Task: estimate the r2SCAN meta-GGA result for tetragonal InRu4Sn6 [No. 121].
Answer: quadrupole coupling size (In) 216 MHz and highest NQR line (In) 36.0 MHz

Q: What does r2SCAN+rVV10 give for orthorhombic BaCuSbSn [No. 63]?
A: The quadrupole coupling size (Sb) is 444 MHz and the highest NQR line (Sb) is 118 MHz.

Task: estimate the r2SCAN+U result for monoclinic CaFeLaMnO6 [No. 7].
Answer: quadrupole coupling size (La) 47.5 MHz, highest NQR line (La) 9.89 MHz, field gradient Vzz (Mn) -0.157 ×10²¹ V/m², field gradient's asymmetry (Mn) 0.81, quadrupole coupling size (Mn) 1.25 MHz and highest NQR line (Mn) 0.342 MHz

Task: estimate the r2SCAN meta-GGA result for Sr2Ca3Si7 [P-62m].
Answer: quadrupole coupling size (Ca) 0.441 MHz and highest NQR line (Ca) 0.090 MHz

Task: estimate the r2SCAN meta-GGA result for orthorhombic CoCuNiS4 [No. 74].
Answer: quadrupole coupling size (Ni) 9.66 MHz, highest NQR line (Ni) 4.83 MHz, field gradient Vzz (Co) -2.63 ×10²¹ V/m², field gradient's asymmetry (Co) 0.29, quadrupole coupling size (Co) 26.7 MHz and highest NQR line (Co) 5.67 MHz

Q: What does r2SCAN meta-GGA give for orthorhombic Ga2ScZr [No. 38]?
A: The quadrupole coupling size (Zr) is 7.04 MHz and the highest NQR line (Zr) is 2.08 MHz.

Task: estimate the r2SCAN meta-GGA result for Mn2Co5GeB2 [P4/mbm].
Answer: quadrupole coupling size (Ge) 25.8 MHz, highest NQR line (Ge) 4.29 MHz, field gradient Vzz (B) -0.32 ×10²¹ V/m², field gradient's asymmetry (B) 0.56, quadrupole coupling size (B) 0.312 MHz and highest NQR line (B) 0.164 MHz

Task: estimate the r2SCAN meta-GGA result for tetragonal Cu2Ti2Zn [No. 139].
Answer: quadrupole coupling size (Cu) 13.8 MHz, highest NQR line (Cu) 6.92 MHz, field gradient Vzz (Zn) -2.36 ×10²¹ V/m², field gradient's asymmetry (Zn) 0.00, quadrupole coupling size (Zn) 6.96 MHz and highest NQR line (Zn) 2.09 MHz

Task: estimate the r2SCAN+rVV10 result for Y6CrBi2 [P-62m].
Answer: quadrupole coupling size (Bi) 0.410 MHz and highest NQR line (Bi) 0.068 MHz

Q: What does r2SCAN meta-GGA give for tetragonal Heusler GaMnPt2?
A: The quadrupole coupling size (Ga) is 3.30 MHz and the highest NQR line (Ga) is 1.65 MHz.

Q: What does r2SCAN meta-GGA give for tetragonal AlAu6Mn2 [No. 136]?
A: The quadrupole coupling size (Al) is 2.74 MHz and the highest NQR line (Al) is 0.750 MHz.

Q: What does r2SCAN+rVV10 give for C16H10F4O2S2 [C2/c]?
A: The quadrupole coupling size (S) is 26.0 MHz and the highest NQR line (S) is 13.5 MHz.